{"formula": "amorphous As2Se3", "case": "one NO molecule", "xc": "transition-state theory on rev-vdW-DF2 on r²SCAN+rVV10 geometries", "remark": "not checked against measurements; a learned potential made the glass; the search can miss sites where the gas takes an electron or reacts; uncertain by an order of magnitude or more; a real film may be far more permeable; in some cells a lower path may be missing, or what the saddle joins is unconfirmed, or the gas is partly an ion, which semilocal DFT favours, or the gas only turns or shifts at the saddle, or the barrier is only a lower bound for its path", "log10 of the permeability in mol/(m s Pa) (dilute gas, 25 °C, median over 5 cells)": -22.5, "log10 of the permeability in mol/(m s Pa) (dilute gas, 200 °C, median over 5 cells)": -19.9, "log10 of the permeability in mol/(m s Pa) (dilute gas, 400 °C, median over 5 cells)": -18.6}